Computed values

Formula & Space group & Functional & Electron mass (along b) [m_e] & Electron mass (along c) [m_e] & Electron mass (along a) [m_e] \\
\hline
SrPbI4 & P2/m & r2SCAN+rVV10 & 0.26 & 1.0 & 4.2 \\